Within r²SCAN, Bi in place of Si at the interface of Ti5Si3(10-11) on Si(001) (1.69×10¹⁴ per cm²) (remark: another sort of site lies lower; a lone dopant may differ; an idealized interface; this method failed its lab check) is found to have a change in n-type Schottky barrier height (doped − undoped) of 0.05 eV.

Pt in place of Co at the interface of CoSi2(111) on Si(111), type B (0.65×10¹⁴ per cm²) was studied in r²SCAN (remark: an idealized interface; this method failed its lab check), where its change in n-type Schottky barrier height (doped − undoped) equals -0.04 eV.